Simulation summary

An In atom (bonded to 4 O; 3.84 Å from the defect) at an O vacancy holding two H (charge 0; as two H on metals; the missing O was bonded to 2 Ga and 1 Zn; nearest metals Ga at 1.9 Å, Zn at 2.1 Å, Ga at 2.2 Å, In at 3.4 Å and Ga at 3.7 Å) in low-density a-InGaZnO₄ (ρ = 5.24 g/cm³) was studied in HSE06 on r²SCAN geometries (remark: such values missed their lab check, which had only other elements; a learned potential made the glass), where its quadrupole coupling C_Q of ¹¹⁵In equals 370 MHz. Within PBEsol ΔSCF on r²SCAN+rVV10 geometries, a Hf atom (in C3H11HfO3Si; bonded to 3 O, and to 2 O of the surface) of the adsorbed product of the step Hf-O-H* + SiMe3(NMe2) → Hf-O-SiMe3* + HNMe2 (earlier: HfCl4 binds at O-H and loses Cl as HCl, then H2O replaces the grafted group's Cl with OH, releasing HCl (three times)) on α-cristobalite SiO₂(101) surface with 4.9 single silanol groups per nm² (coverage 0.61 per nm²) (remark: not checked against measurements; the product may have lower forms; less sure for a transition metal in a compound) is found to have a core-level Hf 4f7/2 binding-energy shift (relative to Hf bonded to 4 Cl in gaseous HfCl4) of -1.65 eV. Within r²SCAN+rVV10, Zn5 cluster on H-terminated Si(111) (one H per top Si atom) (lowest heaped or upright form) is found to have a shortest Zn-Zn distance within the cluster of 2.55 Å, a shortest distance to a surface H atom of 2.42 Å, a net Bader charge on the cluster of 0.11 e, a net Hirshfeld spin moment on the cluster of 0.0 μB and an adhesion energy against the free cluster frozen in this shape (positive if bound) of 0.46 eV. Within vdW-DF2, EtI adsorbed on TiN(111), with a full layer of O in the places of the next N (coverage 1.08 per nm², intact) (remark: not checked against measurements; an idealized termination) is found to have an adsorption energy (negative if bound) of -0.38 eV. H at the (112̄4)[11̄00] symmetric tilt grain boundary of hcp Ru (one solute atom per 0.65 nm²) was studied in GGA-PBEsol (remark: the same calculation in r2SCAN missed its lab check), where its segregation energy from an interstitial site in bulk Ru (negative if bound) (most stable site) equals -0.40 eV. Nb on the Hf site in baddeleyite-type HfO₂ (charge -1, spin 1, about C1 symmetry, nucleus: O with 2 Hf at 1.99 to 2.07 Å and 1 Nb at 2.13 Å, 2.13 Å from the atom with the most spin) was studied in HSE, where its net p spin on the atom (in its PAW sphere) equals 0.012 electrons. Within HSE, As on the O site in monoclinic ZrO₂ (charge +2, spin 1/2, on the O site with 3 Zr at a mean 2.09 Å, about C1 symmetry, nucleus: O with 1 As at 1.90 Å and 3 Zr at 2.21 to 2.24 Å, 1.9 Å from the atom with the most spin) (remark: this charge is never the stable one) is found to have an isotropic ¹⁷O hyperfine coupling a of -18.7 MHz, an axial ¹⁷O hyperfine coupling b (A∥ = a + 2b) of -10.1 MHz, a quadrupole coupling eQVzz/h of ¹⁷O of -4.64 MHz, a field-gradient asymmetry η of 0.17, a net spin on the atom (in its Voronoi cell) of 0.059 electrons and a net s spin on the atom (in its PAW sphere) of 0.002 electrons.